Calculated properties

Within optB88-vdW//rev-vdW-DF2, Al/Co-terminated CoAl(110) with adsorbed CH3CHO (remark: the same calculation in rev-vdW-DF2 missed its lab check) is found to have an adsorption energy (negative if bound) of -1.44 eV and a formation energy (against CH4(g), H2O(g) and H2(g)) of 1.05 eV. Within r2SCAN, YPtSn (Pnma) (axes b < a < c) is found to have a lattice constant a of 7.215 Å, a lattice constant b of 4.546 Å and a lattice constant c of 7.991 Å.